First-principles data

Formula & Symmetry & Case & Functional & Remark & Effective mass of electrons [m0] & lab value \\
\hline
KLuHf2O6 & Amm2 & pressurized to 15 GPa & DFT (PBE) & - & 0.90 & - \\
germanium(II) sulfide & - & 2D form & DFT-LDA & doubtful & 0.19 & - \\
Pb3ZrTi2O9 & P4mm & biaxial ε∥ = +1%, (001) plane & DFT (PBE) & - & 0.82 & - \\
LiAgAu2Cl8 & P-1 & - & PBE+D3(BJ) & - & 1.10 & - \\
zinc-blende aluminium antimonide & - & biaxial ε∥ = -1.2%, (111) plane & DFT (PBE) & doubtful & 0.35 & unstrained AlSb (zincblende, F-43m): electron mass 0.39 m_e \\
GaSe & - & sheet & RPBE & - & 0.16 & - \\
La2GaAlO6 & R-3 & - & WC & - & 1.86 & - \\
Mg3S2Se & R3 & - & PBE+D3 & - & 0.23 & - \\
HgZn5Se2Te4 & P3m1 & - & DFT (PBEsol) & doubtful: the gap is so narrow that the bands may be inverted & 0.05 & - \\
LiAlIr4O8 & F-43m & - & DFT (PBE) & - & 0.55 & - \\
ordered Sn0.5Si0.5O2 & P21 & +1% biaxial strain parallel to (010), zero out-of-plane strain & DFT (PBE) & - & 0.55 & - \\
ordered GeS0.125Se0.875 & Pm & - & GLLB-SC & - & 0.26 & - \\